* complex of one oxygen vacancy and 2 fluorine atoms near the interface of orthorhombic-phase Hf<sub>0.5</sub>Zr<sub>0.5</sub>O<sub>2</sub>(100) on amorphous SiO<sub>2</sub>, 5.7 Å into the amorphous SiO2 from interface 1: HSE (remark: one site in one model; not checked against measurements) binding energy (positive if bound) relative to 2 separate atoms of interstitial F 5.9 Å into the amorphous SiO2 (Fermi level at the CBM of orthorhombic Hf0.5Zr0.5O2) 1.77 eV